(100) Cd3S2Te surface (Imm2, orthorhombic), 6.4 Å film
functional: HISS+SOC
electron affinity χ: 3.55 eV

C3NH5Br, isolated sheet
functional: DFT (r2SCAN)
electron affinity χ: 2.80 eV

BeZnTe2 (P3m1), (11-20) surface, 10.3 Å film
functional: HLE17
electron affinity χ: 3.90 eV

SrSnS3 (R-3), (11-20) surface, 6.8 Å film
functional: DFT (PBEsol)
electron affinity χ: 4.55 eV

(11-20) Ge5SSe3Te surface (R3m, rhombohedral), 4.0 Å film
functional: DFT (PBEsol)
electron affinity χ: 4.00 eV

BiTe2Br4 (P-1, triclinic), isolated sheet, 2 layers
functional: r2SCAN+rVV10
electron affinity χ: 5.72 eV

(100) SiSn surface (C2, monoclinic), 13.2 Å film, hydrogen-capped
functional: r2SCAN+rVV10
electron affinity χ: 3.53 eV

(11-20) Li2PbF6 surface (P-31m, trigonal), 5.0 Å film
functional: hybrid DFT (HSE06)
electron affinity χ: 5.58 eV

W3Mo2S10, isolated sheet
functional: hybrid DFT (HSE06)
electron affinity χ: 3.95 eV

(001) IrAsTe surface (P2_1/c, monoclinic), 9.3 Å film
functional: DFT (r2SCAN)
electron affinity χ: 4.59 eV

NaLiZnSe2 (C2/m), (010) surface, 8.1 Å film
functional: optB88-vdW
electron affinity χ: 3.36 eV

(11-20) CdZn2Se3 surface (P3m1, trigonal), 4.1 Å film
functional: PBE0@PBE
electron affinity χ: 3.00 eV

ZrSn2S4Se2 (C2/m, monoclinic), isolated sheet, 2 layers
functional: DFT (LDA)
electron affinity χ: 5.93 eV

(11-20) PbGeTeO6 surface (P312, trigonal), 5.1 Å film
functional: DFT (LDA)
electron affinity χ: 3.94 eV

(110) SrScCuSeTe2 surface (Cmcm, orthorhombic), 7.9 Å film
functional: hybrid DFT (HSE06)
electron affinity χ: 3.37 eV

InGaSe2 (C2/m, monoclinic), isolated sheet, 1 layer
functional: r2SCAN+D4
electron affinity χ: 3.98 eV